| formula | symmetry | system | theory | remark | result |
|---|---|---|---|---|---|
| elementary step Mo(acac)2* → Mo(CH3C(O)CHC(CH2)O)(acac)* + H* over Mo(111) | - | acac: acetylacetonate | harmonic transition-state theory on RPBE//rev-vdW-DF2 | - | lg(k_fwd/s⁻¹) at 200 °C 8.9; lg(k_fwd/s⁻¹) at 300 °C 9.7; lg(k_fwd/s⁻¹) at 400 °C 10.3; 300 °C reverse rate constant per site at unit coverages, log10(k/s⁻¹) 7.1 |
| (La, V) co-doped monoclinic HfO2 (P21/c) with 3.12% La and 3.12% V on the cation sites | - | cell and ions relaxed to zero stress, single Hf30LaVO64 SQS cell | DFT (r2SCAN) | - | orientationally averaged static dielectric constant, clamped cell 20.0; smallest eigenvalue of the static ε_r tensor at zero strain change 15.8; intermediate principal static dielectric constant (strain-clamped) 20.8; maximum principal static dielectric constant, strain-clamped 23.4 |
| gas-phase dissociative electron attachment e⁻ + MoO2(NH2)(iPr-amd) → MoO2(NH2)⁻ + iPr-amd | - | iPr-amd: N,N'-diisopropylacetamidinato | PBE0-D3(BJ)//ωB97X-D3(BJ) | not checked against measurements | thermochemical threshold at 0 K 2.29 eV |
| N substituting for O, with H added, near the a-Al2O3/a-In3GaZn2O8 interface | - | 0.1 Å into the a-In3GaZn2O8 from interface 1 | hybrid DFT (HSE06) | one site in one model; the passivant doesn't stay bonded at the defect; its depth differs with its charge | net spin polarization N↑ − N↓ in charge state +4 2 μB; Hirshfeld spin moment of the N atom carrying the most spin, charge state +4 1.06 μB |
| Rh | Fm-3m | randomly placed Ga atoms on Rh sites, 12.0 per 100 lattice sites | DFT (PBEsol) | - | density of states at the Fermi level 1.2 states/(eV atom) |
| N vacancy with 2 F atoms added near the interface between Si3N4 and the polar faces of Al0.25Ga0.75N | - | a-Si3N4, 1.2 Å from interface 1 on metal-polar Al0.25Ga0.75N(0001) | DFT (r2SCAN) | one site in one model; not checked against measurements | binding energy (positive if bound) relative to 2 separate atoms of interstitial F 4.7 Å into the amorphous Si3N4 (Fermi level at the VBM of Al0.25Ga0.75N) 5.61 eV; binding energy (positive if bound) relative to 2 separate atoms of interstitial F 4.7 Å into the amorphous Si3N4 (Fermi level at mid-gap of Al0.25Ga0.75N) 3.55 eV; binding energy (positive if bound) relative to 2 separate atoms of interstitial F 4.7 Å into the amorphous Si3N4 (Fermi level at the CBM of Al0.25Ga0.75N) -0.25 eV |
| ferroelectric orthorhombic HfO2 | - | pair made of yttrium incorporated on the hafnium sublattice and nitrogen incorporated on the oxygen sublattice, charge 0, at a 3-fold site of O, C1 symmetry, local vibrational mode: the only one | DFT (r2SCAN) | may lie within the host's longitudinal optical band | mode kinetic energy fraction on the defect N 0.58; squared amplitude of the normalised mass-weighted eigenvector on one O atom at a distance of 1.55 Å from the defect N 0.25 |
| monoclinic Ga2O3 | - | nickel in an interstitial position, defect charge +2, spin magnetic moment 2 μ_B | DFT (r2SCAN) | - | on-site force constant of Ni along the softest direction 13.4 eV/Å²; on-site IFC of Ni (intermediate axis) 17.0 eV/Å²; maximum principal value of the onsite force-constant tensor Φ_ii of the nickel atom 22.3 eV/Å² |